trigonal YPtPdIn [P3̄m1, No. 164], neutral V_Pt center, periodic cell with 32 atoms
functional: DFT-PBEsol
density of states within about 0.4 eV of the Fermi energy: 0.536 states/eV per atom

monoclinic FeCo₂NiB₄ [Pm, No. 6], Al_Fe center, 1 out of 4
functional: DFT-PBEsol
density of states within about 0.4 eV of the Fermi energy: 0.419 states/eV per atom

tetragonal PdIn₄ [P4/nbm, No. 125]
functional: rMS-RPBEl
density of states within about 0.2 eV of the Fermi energy: 0.381 states/eV per atom

cubic FeRhCoGa [F4̄3m, No. 216], Sn_Ga center, 1 out of 8
functional: SevenNet-l3i5 (machine-learned potential)
energy of substitution: 0.80 eV